a Si vacancy near the interface of SiO2 on the polar faces of 4H-SiC, 0.7 Å into the 4H-SiC from interface 1, the Si face, (0001), of 4H-SiC against SiO2, at a site bonded to 3 C + 1 O; TASK (remark: one site in one model; a metastable level in HSE06; includes a wider rearrangement of the stack; its rebonding leaves an atom further out short of a bond; not converged with the cell's size; a broken-symmetry spin state; the same calculation in HSE06 missed its lab check); transition level above valence band of 4H-SiC (-1/-2) 1.66 eV